Computed values

With r²SCAN, we obtain for Li3AgY4Se8 (space group P-3m1) an elastic constant C33 of 86.07 GPa, an elastic constant C44 of 14.07 GPa, a Poisson's ratio (Hill average) of 0.283, a longitudinal speed of sound in a polycrystal of 4.004 km/s, a transverse speed of sound in a polycrystal of 2.204 km/s and an elastic Debye temperature of 254.8 K.
With PBEsol, we obtain for tetragonal W4Ag (space group #87) an elastic constant C33 of 383.8 GPa, an elastic constant C44 of 116.5 GPa, a Poisson's ratio (Hill average) of 0.359, a longitudinal speed of sound in a polycrystal of 4.652 km/s, a transverse speed of sound in a polycrystal of 2.183 km/s and an elastic Debye temperature of 290.8 K.